[ωB97X-D3(BJ)] transition state of the gas-phase silylation MoHCp(CO)3 + SiH4 → Mo(SiH3)Cp(CO)3 + H2, singlet-state reaction: absolute frequency of the imaginary mode = 661 cm⁻¹, Mo–H distance for the extra bond between the two reactants = 1.72 Å, order of the additional molybdenum-hydrogen bond between the two reacting species from Mayer analysis = 0.50, sum of Hirshfeld charges on the atoms of the first reactant = 0.08 e
[LAK on r²SCAN geometries] amorphous InGaZnO4 of low density (5.24 g/cm³), O atom (bonded to 3 In and 1 Ga; 3.14 Å from the defect) at an O vacancy holding one H (charge -1; as H on metal; the missing O was bonded to 1 In, 1 Ga and 1 Zn; nearest metals Zn at 1.5 Å, Ga at 1.9 Å, In at 2.2 Å, Zn at 2.7 Å and In at 3.1 Å) (remark: such values missed their lab check; a learned potential made the glass; metals trap two of the electrons, and in HSE06 such forms are almost never as stable as charge +1): NQCC C_Q for ¹⁷O = -2.10 MHz
[PBEsol on HSE06 geometries] α-quartz SiO2, interstitial Cu atom (Cu(i)), charge 0, spin 1/2, about C2 symmetry, nucleus: O with 2 Si at 1.61 to 1.62 Å, 3.35 Å from the atom with the most spin, mean of 2 alike (remark: this charge is never the stable one): ¹⁷O Fermi contact term = -8.44 MHz, anisotropic ¹⁷O hyperfine coupling constant b (A∥ = a + 2b) = -0.73 MHz, ¹⁷O quadrupole coupling constant = -5.21 MHz, Voronoi spin population of the atom = 0.012 electrons
[DFT-r2SCAN] non-crystalline Ga-Zn oxide of metal composition Ga:Zn = 1:5, H atom (neighbours Zn at 1.77 Å (which has 4 O), Zn at 1.83 Å (3 O); nearest O at 2.49 and 2.50 Å) with the most spin in its sphere at interstitial H (charge 0; as H on metal; nearest metals Zn at 1.8 Å, Zn at 1.8 Å, Zn at 2.6 Å, Zn at 2.7 Å and Zn at 3.1 Å) (remark: a learned potential made the glass; the structure isn't a minimum in HSE06; this form is never the stable one in HSE06): s-orbital spin population in the atom's PAW sphere = 0.162 electrons
[ωB97M(2)//PBE0-D3(BJ)] the gas-phase reaction GaMe2(OCH2CF3) → GaMe2 + OCH2CF3 (remark: not checked against measurements): enthalpy of bond dissociation at 298 K = 427.2 kJ mol⁻¹
[ωB97X-D3(BJ)] gaseous AuH⁺, doublet, cation of: gold monohydride: vibrational zero-point energy = 0.138 eV, harmonic vibrational wavenumber = 2234 cm⁻¹
[PBE0-D3(BJ)//ωB97X-D3(BJ)] the gas-phase dissociative ionization e⁻ + SeMe(vinyl) → Se(vinyl) + CH3⁺ + 2 e⁻ (remark: not checked against measurements): reaction threshold energy from thermochemistry at 0 K = 12.56 eV
[HSE06 on r²SCAN geometries] In-Ga-Zn oxide (amorphous, 3:1:1 metal atomic ratio), O atom (bonded to 3 In and 1 Ga at 1.87 to 2.36 Å), no defects, quench #3 (remark: such values missed their lab check; a learned potential made the glass): NQCC C_Q for ¹⁷O = 3.82 MHz